Crystal  Symmetry  System  Functional  Remark  Result
4H-SiC  P63mc  Fe on Si's site, 4H polytype, charge -2, spin 2, on the hexagonal site of Si, about Cs symmetry, nucleus: Fe with 4 C at 2.04 to 2.05 Å, part of the defect and with the most spin  DD-PBE0 on HSE06 geometries  sensitive to the k-mesh  spin density integrated over the atom's Voronoi cell 3.362 electrons
an isolated pair of neutral Ne and Tl atoms  -  lowest electronic state found, positive if the Tl end is positive  scalar-relativistic r²SCAN  -  μ at 1.2 Å separation -4.92 D; μ at 1.3 Å separation -4.30 D; μ at 1.4 Å separation -3.80 D; μ at 1.5 Å separation -3.38 D; μ at 1.6 Å separation -2.99 D; μ at 1.8 Å separation -2.29 D
free-standing (100) film of 5 cation layers cut from body-centred tetragonal (P42/mnm) GaN  -  indices defined for lattice constants 5.5, 5.5, 3.2 Å, nothing adsorbed  r²SCAN+rVV10  not checked against measurements  interlayer separation Δz between cation planes 1 and 2 (plane 1 at the surface, two-face average) 2.617 angstrom; interlayer separation Δz between cation planes 2 and 3 (plane 1 at the surface, two-face average) 2.706 angstrom
amorphous In-Ga-Zn-O (In:Ga:Zn = 1:3:2)  -  In atom (with a share of the trapped electrons; neighbours O at 2.11, 2.19 and 2.33 Å; nearest metal Ga at 2.99 Å; 2.05 Å from the defect) at an O vacancy holding one H (charge -1; as H on metal; the missing O was bonded to 2 In and 1 Ga; nearest metals Ga at 1.8 Å, In at 1.8 Å, In at 2.0 Å, Ga at 3.2 Å and Ga at 3.2 Å)  r²SCAN  a learned potential made the glass; it may ionize in a larger cell; metals trap two of the electrons, and in HSE06 such forms are almost never as stable as charge +1  increase in s-electron count within the atomic sphere relative to the same atom without the defect 0.29
the gas-phase dissociation ZnF(acac)⁺ → ZnF⁺ + acac  -  acac: acetylacetonato  ωB97M-V//ωB97X-D3(BJ)  not checked against measurements  dissociation energy at 0 K 4.64 eV
1T-HfS₂  P3̄m1, No. 164  aluminum interstitial (Alᵢ)  DD-RSH-CAM + a hydrogenic model with r²SCAN's band mass  a lower state may be missing; this method missed its lab check  (+3/+2) charge transition level above the VBM 1.83 eV; (+3/+2) charge transition level below the CBM 0.22 eV; (+2/+1) charge transition level above the VBM 1.95 eV; (+2/+1) charge transition level below the CBM 0.10 eV; (+1/0) charge transition level above the VBM 2.02 eV; (+1/0) charge transition level below the CBM 0.02 eV
bare Ru(0001)  -  O atom (bonded to H and C, and to Ru of the surface) of intact adsorbed iPrOH, coverage 0.99 per nm²  r²SCAN on r²SCAN+rVV10 geometries  -  net Bader charge of the oxygen atom in the ground state -1.18 e; Bader charge on O in the core-hole state, including the charge of the hole -0.83 e; adsorbate Bader electron gain in the core-hole state (overstates charge transfer) 0.44
amorphous In-Ga-Zn-O (In:Ga:Zn = 4:2:3)  -  Ga atom (bonded to 4 O at 1.82 to 1.89 Å), non-defective cell, melt-quench realization 4  HSE06 on r²SCAN geometries  such values missed their lab check; a learned potential made the glass  C_Q(⁷¹Ga) 10.6 MHz
gaseous PH2(NH2)  -  name: aminophosphine  ωB97X-D3(BJ)  -  distance from central P to ligand H 1.424 angstrom; P–N distance 1.704 angstrom; H-P-H bond angle 93 degrees; smallest H–P–N bond angle 99 degrees; maximum H–P–N valence angle 103 degrees
Ir/Ir(111), single adatom at a B-type step with alternating Ir and In edge atoms  -  -  r²SCAN+rVV10  this method missed its lab check on barriers; the adatom is metastable, as it's lower once it enters or rearranges the surface; the added element's arrangement is assumed  upper-terrace diffusion barrier (hopping) 0.359 eV; barrier to adatom hopping along the ascending step edge, on the lower terrace side 0.846 eV; Ea for step descent by hopping (initial state at the upper step edge) 0.986 eV; additional step-edge barrier for hopping down, taken as descent saddle energy minus terrace saddle energy 0.554 eV; energy barrier for an adatom at the upper step edge to descend by exchange with a step-edge atom 0.331 eV; ΔEES for the exchange mechanism, ETS(descent) − ETS(terrace) -0.101 eV
otherwise H-passivated GaN(0001) slab in which one Mg replaces the nearest like top-layer atom not bonded to the reactive site  -  reaction NH3(g) + CH3* → NH2* + CH4(g) (exchange with a surface group; the molecule's H atom bonds to the surface group's C atom, and the rest of the molecule stays on the surface) at a surface Ga atom, H on 3 of every 4 surface atoms, including a neighbouring Ga, 1.05 nm² slab cell  RPBE//r²SCAN+rVV10  not checked against measurements; other bonds change too; the surface rearranged as it relaxed  adsorption energy of the reactant before it reacts (negative values mean binding) 0.27 eV; reaction energy from separated reactants to separated products -0.59 eV; product-complex energy relative to the separated reactants (products adsorbed, not yet desorbed) -0.20 eV; E_des (product) -0.39 eV
an isolated pair of neutral Be and Cd atoms  -  lowest electronic state found, spin-unrestricted  scalar-relativistic r²SCAN  -  expectation value of the S² operator with the atoms 1.5 Å apart 2.02; expectation value of the S² operator with the atoms 1.6 Å apart 2.02; expectation value of the S² operator with the atoms 1.8 Å apart 2.02; expectation value of the S² operator with the atoms 2 Å apart 0.22; expectation value of the S² operator with the atoms 2.2 Å apart 0.19; expectation value of the S² operator with the atoms 2.4 Å apart 0.10